DFT results

CuAlSe2(101)/cubic CdSe(110) heterojunction by r²SCAN+rVV10 with HSE06 band edges => barrier height for holes going from the film to the substrate 0.405 eV, barrier height for electrons going from the substrate to the film 1.32 eV
rhombohedral Ga2O3(0001)/Se(10-10) heterojunction by r²SCAN+rVV10 with HSE06 band edges => barrier height for holes going from the film to the substrate -1.44 eV, barrier height for electrons going from the substrate to the film 1.62 eV
Ba2SnO4(001)/TbPO4(110) heterojunction by r²SCAN+rVV10 with HSE06 band edges (remark: 4f levels left out) => barrier height for holes going from the film to the substrate 1.43 eV, barrier height for electrons going from the substrate to the film -2.06 eV
F-43m GaN(100) on I4/mmm Rb2CaH4(001) by r²SCAN+rVV10 with HSE06 band edges => barrier height for holes going from the film to the substrate 2.49 eV, barrier height for electrons going from the substrate to the film 1.07 eV
YOF(0001)/zinc-blende BN(110) heterojunction by r²SCAN+rVV10 with HSE06 band edges => barrier height for holes going from the film to the substrate 0.186 eV, barrier height for electrons going from the substrate to the film 1.05 eV
SnSe2(0001)/PoO2(111) heterojunction by r²SCAN+rVV10 with HSE06 band edges => barrier height for holes going from the film to the substrate 0.0378 eV
GeSe(100)/BP(110) heterojunction by r²SCAN+rVV10 with HSE06 band edges => barrier height for holes going from the film to the substrate -0.106 eV, barrier height for electrons going from the substrate to the film -0.724 eV
Fm-3m TbN(100) on P42/mnm TiO2(100) by r²SCAN+rVV10 with HSE06 band edges (remark: 4f levels left out) => barrier height for holes going from the film to the substrate 3.02 eV, barrier height for electrons going from the substrate to the film 0.376 eV
AlP(110)/MnTiO3(01-12) heterojunction by r²SCAN+rVV10 with HSE06 band edges => barrier height for holes going from the film to the substrate 1.10 eV, barrier height for electrons going from the substrate to the film 0.00566 eV
GdAlO3(001)/Cu2SnS3(010) heterojunction by r²SCAN+rVV10 with HSE06 band edges (remark: 4f levels left out) => barrier height for holes going from the film to the substrate -3.26 eV, barrier height for electrons going from the substrate to the film 2.97 eV
As2Te3(001)/Sb2Te3(0001) heterojunction by r²SCAN+rVV10 with HSE06 band edges => barrier height for holes going from the film to the substrate 0.0617 eV, barrier height for electrons going from the substrate to the film 0.515 eV
SnSe(010) [Cmcm]/SiC(110) [F-43m] heterojunction by r²SCAN+rVV10 with HSE06 band edges => barrier height for holes going from the film to the substrate 1.06 eV, barrier height for electrons going from the substrate to the film -0.678 eV
ZnTe(110)/Ca2Si(011) heterojunction by r²SCAN+rVV10 with HSE06 band edges => barrier height for holes going from the film to the substrate -0.641 eV, barrier height for electrons going from the substrate to the film 0.717 eV
Cu2ZnSnSe4(100)/GaAs(100) heterojunction by r²SCAN+rVV10 with HSE06 band edges => barrier height for holes going from the film to the substrate -0.00329 eV, barrier height for electrons going from the substrate to the film -0.546 eV
P-3m1 BaMg2As2(10-11) on Pnma BaH2(001), fit 2 by r²SCAN+rVV10 with HSE06 band edges => barrier height for holes going from the film to the substrate 1.77 eV, barrier height for electrons going from the substrate to the film -0.537 eV
BaSiF6(11-20)/CuGaS2(101) heterojunction by r²SCAN+rVV10 with HSE06 band edges => barrier height for holes going from the film to the substrate -5.10 eV, barrier height for electrons going from the substrate to the film 3.03 eV
CuCrO2(1-102)/BaHCl(001) heterojunction by r²SCAN+rVV10 with HSE06 band edges => barrier height for holes going from the film to the substrate 0.954 eV, barrier height for electrons going from the substrate to the film -0.219 eV
NdAlO3(10-11)/BeO(10-10) heterojunction by r²SCAN+rVV10 with HSE06 band edges (remark: 4f levels left out) => barrier height for holes going from the film to the substrate -0.324 eV, barrier height for electrons going from the substrate to the film -4.24 eV
BaSe(100)/WSe2(0001) heterojunction by r²SCAN+rVV10 with HSE06 band edges => barrier height for holes going from the film to the substrate -0.00895 eV, barrier height for electrons going from the substrate to the film 1.24 eV
HoN(100)/LaOF(100) heterojunction by r²SCAN+rVV10 with HSE06 band edges (remark: 4f levels left out) => barrier height for holes going from the film to the substrate 2.90 eV, barrier height for electrons going from the substrate to the film -2.66 eV
Y2Ge2O7(100)/hexagonal CdSe(10-10) heterojunction by r²SCAN+rVV10 with HSE06 band edges => barrier height for holes going from the film to the substrate -3.17 eV, barrier height for electrons going from the substrate to the film 1.20 eV
PbSe(100)/Li2S(110) heterojunction by r²SCAN+rVV10 with HSE06 band edges => barrier height for holes going from the film to the substrate 1.69 eV, barrier height for electrons going from the substrate to the film -2.32 eV
CuAlS2(101)/AlInP2(100) [zincblende (110)] heterojunction by r²SCAN+rVV10 with HSE06 band edges => barrier height for holes going from the film to the substrate -0.271 eV, barrier height for electrons going from the substrate to the film 0.677 eV
CsHgF3(100)/Mg2Sn(110) heterojunction, coincidence cell 2 by r²SCAN+rVV10 with HSE06 band edges => barrier height for holes going from the film to the substrate -2.20 eV, barrier height for electrons going from the substrate to the film 0.0873 eV